{"formula": "Pt4Co4Al", "sg": "I4/mmm", "xc": "DFT-HSE06", "remark": "doubtful: it includes the strain energy of another functional's geometry", "formation energy [eV per atom]": -0.5}
{"formula": "magnesium hexafluorostannate (MgSnF6)", "sg": "#225", "xc": "RPA@r²SCAN", "formation energy [eV per atom]": -3.1}